DFT results

excess nitrogen atom in a-TaC, zero-point energy omitted, average of the model structures by RPBE on rescaled r2SCAN geometries (remark: not checked against measurements; a cell of the glass isn't fully settled; the settled glass's own saddles weren't calculated, which makes the barrier unsure; the chain of hops may not join up in DFT; an unconverged hop may be higher; for H in metallic glasses such barriers are mostly above the measured ones; a learned potential made the glass) → permeation activation energy (per atom, referenced to gas-phase N₂) 2.17 eV
excess nitrogen atom in a-Ru₇₂B₂₈, one cell, peak of the easiest percolating path (highest saddle), atoms nearby B 1.57 Å, Ru 2.01, 2.01, 2.02, 2.04, 2.49 Å, bare DFT energy without ZPE by RPBE on rescaled r2SCAN geometries (remark: not checked against measurements; an unconverged hop may be higher; for H in metallic glasses such barriers are mostly above the measured ones; a learned potential made the glass) → permeation activation energy (per atom, referenced to gas-phase N₂) 2.13 eV
excess oxygen atom in a-Hf₄₁Si₁₁N₄₈, zero-point energy omitted, average of the model structures by RPBE on rescaled r2SCAN geometries (remark: not checked against measurements; an unconverged hop may be higher; the glass itself settled at a saddle, which makes this unsure; for H in metallic glasses such barriers are mostly above the measured ones; a learned potential made the glass) → activation energy for permeation per atom relative to triplet O₂ gas -2.06 eV
excess oxygen atom in a-Ru₅₀Zr₅₀, single periodic cell, highest barrier point of the easiest cell-spanning diffusion path, surrounded by Zr at 2.04 Å, Zr at 2.04 Å, Ru at 2.06 Å, static energies without ZPE by r²SCAN (remark: not checked against measurements; for H in metallic glasses such barriers are mostly above the measured ones; a learned potential made the glass) → activation energy for permeation per atom relative to triplet O₂ gas -2.87 eV
excess oxygen atom in a-WSi₂, zero-point energy omitted, average of the model structures by RPBE on rescaled r2SCAN geometries (remark: not checked against measurements; the glass itself settled at a saddle, which makes this unsure; for H in metallic glasses such barriers are mostly above the measured ones; a learned potential made the glass) → activation energy for permeation per atom relative to triplet O₂ gas -0.10 eV
excess bromine atom in a-Ti₃₇Al₂₇C₃₆, in one cell, at the highest saddle of the easiest endless path, with nearby atoms Ti 2.43, Al 2.45, Al 2.52, Ti 2.77 Å away, without zero-point energy by PBEsol on rescaled r2SCAN geometries (remark: not checked against measurements; the chain of hops may not join up in DFT; for H in metallic glasses such barriers are mostly above the measured ones; a learned potential made the glass) → permeation activation energy (per atom, referenced to gas-phase Br₂) 2.82 eV
excess carbon atom in a-Ta₄N, zero-point energy omitted, average of the model structures by r²SCAN (remark: not checked against measurements; a cell of the glass isn't fully settled; the settled glass's own saddles weren't calculated, which makes the barrier unsure; for H in metallic glasses such barriers are mostly above the measured ones; a learned potential made the glass) → solution energy plus diffusion barrier per atom, from diamond 0.81 eV
excess carbon atom in a-Ti₃₅Al₁₅N₅₀, one cell, peak of the easiest percolating path (highest saddle), atoms nearby N 1.81 Å, Ti 2.00, 2.02, 2.06, 2.19, 2.24 Å, bare DFT energy without ZPE by RPBE on rescaled r2SCAN geometries (remark: not checked against measurements; an unconverged hop may be higher; for H in metallic glasses such barriers are mostly above the measured ones; a learned potential made the glass) → solution energy plus diffusion barrier per atom, from diamond 2.97 eV